ordered Sn0.5Ge0.5O2 [Cmmm], temperature: 300; r2SCAN meta-GGA; lattice contribution to the c-axis thermal conductivity at 300 K from Boltzmann transport theory at the r2SCAN level: 37.63 W m⁻¹ K⁻¹
PbSc3Te6 [R-3]; r2SCAN meta-GGA; cell volume per atom: 34.1 A^3/atom
Al20Si4P15 [I-4m2]; r2SCAN meta-GGA; mass per unit volume: 2.29 g/cm3; formation energy with respect to competing phases: 62 meV per atom; cohesive energy of the solid: 4.13 eV atom⁻¹; DOS at the Fermi level: 0.07 per eV per atom
CaTe (calcium monotelluride) [P6_3/mmc]; a symmetry test for piezoelectricity; maximum electromechanical coupling coefficient k_t²: 0.0 %; highest longitudinal piezoelectric charge constant: 0.0 pC/N; absolute c-axis piezoelectric strain coefficient d_33: 0.0 pC/N; highest longitudinal piezoelectric stress constant: 0.00 C/m²; highest e31,f of a substrate-clamped film: 0.00 C/m²; g_33,max: 0.0 mV m/N